Computed values

3C-gallium phosphide, H(i), N↑ − N↓ equivalent to 0 μB at q = +1 and 1 μB at q = 0, higher-lying local minimum at q = +1; r²SCAN (remark: one charge is never the lowest (negative U); such barriers missed their lab check, and real ones can be far lower); Marcus barrier for conduction-band electron capture by the +1 charge state: 0.29 eV; classical hole trapping barrier from configuration-coordinate potential energy curves, defect charge 0 before capture: 0.31 eV; Marcus barrier for hole capture in charge state 0: 0.18 eV